HfZr5Au2N2 (space group I4/mmm, tetragonal) by HSE06 (remark: doubtful: the cell and its end members may not have kept one structure) => energy of mixing from Hf3AuN and Zr3AuN in the Pm-3m structure -2.686 meV/atom